Simulation summary

formula; symmetry; system; functional; defect formation energy [eV]
Sc3Ni6Pb5; Immm; neutral Ni vacancy, Ni-rich; r2SCAN; -0.2
Se3 Te1 Zn4; R3m, rhombohedral; V_Zn^0 center, Zn-rich; r2SCAN+rVV10; 1.7
Hg1 In2 Se3; R3m, rhombohedral; V_Se^0 center, Se-rich; r2SCAN+rVV10; 0.0
S1 Sc2 Si1; I41/amd, tetragonal; V_S^0 center, S-rich; HSE06; 4.4
CaScBi; I4/mmm; neutral Bi vacancy, Bi-rich; r2SCAN+rVV10; 4.1
O5 Ti2 Tl2; C2/m, monoclinic; V_O^0 center, O-rich; HSE06; 4.5
CsTb2Ag3Se5; Cmcm; neutral Ag vacancy, Ag-rich; r2SCAN+rVV10; 0.6
Ni3 Sr1; R-3m, rhombohedral; V_Ni^0 center, Ni-rich; r2SCAN; 0.7